Computed values

BaB2PbO6 (R-3), Se_O, 1-in-24 replacement; GGA-PBEsol (remark: doubtful); calculated largest energy gap near the Fermi level: 2.556 eV
Mg3Pt2PdGa3(10-10) (P-62m), 18.1-Å-thick slab; GGA-PBEsol; surface formation energy: 1.34 J m⁻²
Cs3LaI6 (P42/m), K substituting for Cs (next to 2 Cs and 8 I), 1 in 12; PET-OMAD-S (machine-learned potential); ΔE_sub: 0.30 eV
wurtzite GaAs (P6_3mc), Sb_Ga, 1-in-18 replacement; MACE-MPA-0 (machine-learned potential); ΔE_sub: 1.47 eV
ZrTe2 (P63mc); rev-vdW-DF2; electronic DOS in a window of about ±0.2 eV centered on the Fermi energy: 0.357 states/eV per atom
LaNiRhSn2(100) (P4/nmm), 8.8-Å-thick slab; PET-OMat-S (machine-learned potential); surface formation energy: 0.97 J m⁻²
ZrPtIn5 (P4/mmm), Ag_In (11-fold site), 1-in-20 replacement; PET-MAD-S 1.6 (machine-learned potential); ΔE_sub: -0.14 eV
Hf2NiSi2 (P4/mbm); mBEEF; calculated electronic band gap: 0.00 eV